{"formula": "N on O's site in amorphous InGaZnO4 of low density (4.75 g/cm³)", "case": "at an O site originally bonded to Ga at 1.83 Å, In at 2.10 Å, In at 2.21 Å", "xc": "r2SCAN", "remark": "a learned potential made the glass; not checked against measurements, and a related check on crystals missed; the RPA puts such levels lower in energy; one site in one model", "E_CBM - E(1-/1+) [eV]": 0.85}